Ru(C6H6)(chd) adsorbed on Ru(0001), chd: 1,3-cyclohexadiene | rev-vdW-DF2 | zero-point energy change on adsorption -0.08 eV | net Bader charge on the adsorbate -0.04 e | work function change on adsorption (one adsorbate per 1.59 nm²) -1.20 eV | highest harmonic wavenumber of the adsorbate 3079 cm-1